Calculated properties

crystal & case & functional & remark & result \\
\hline
hydroxylated m-HfO$_2$($\bar{1}$11) surface with 2.3 nm⁻² terminal and 2.3 nm⁻² bridging OH & reaction O-H* + O-WF5* → (O)2WF4* + HF (later ligand exchange; following O-H* + WF6 → O-WF5* + HF; the grafted W is bonded to two O of the surface), 1.31 nm² surface cell & r2SCAN+rVV10 & charges from the smooth valence density & q$_{Bader}$(reacting O) at the TS -1.27 e; q$_{Bader}$(reacting H) at the TS 0.74 e; q$_{Bader}$(reacting W) at the TS 3.19 e; q$_{Bader}$(reacting F) at the TS -0.80 e \\
α-cristobalite SiO$_2$(101) slab bearing 4.9 single silanols (≡Si-OH) per square nanometer of surface & gain peak (mostly the O-H stretch of hydrogen-bonded OH bonded to Si; the lower in wavenumber of 2 such) in the infrared difference spectrum (after less before, reacting groups only, field normal to the surface, 20 cm-1 line width) of the step Al-O-H* + Hf(NMe2)4 → Al-O-Hf(NMe2)3* + HNMe2 (earlier: AlMe3 monomer binds at O-H and loses Me as CH4, then H2O replaces the grafted group's Me with OH, releasing CH4 (twice)), 1.6 nm² supercell & r2SCAN+rVV10 & not checked against measurements; the product may have lower forms & per-cell gain in infrared absorption intensity, given as that of one equally tall line 1400 km/mol \\